A Zn atom (bonded to 4 O; 3.90 Å from the defect) at an O vacancy (charge 0; the missing O was bonded to 2 In and 1 Zn; nearest metals Zn at 1.7 Å, In at 1.9 Å, In at 2.4 Å, Zn at 2.9 Å and Zn at 3.1 Å) in amorphous phase of InGaZnO4 (270 K/ps quench) was studied in DFT-r2SCAN (remark: not checked against measurements; a learned potential made the glass; with the core hole its sign may differ), where its ΔE_B(Zn 1s, initial state) with respect to the pristine-film Zn average equals 0.36 eV and its Zn 1s binding energy shift in the initial-state approximation, relative to the same atom without the defect equals 0.28 eV.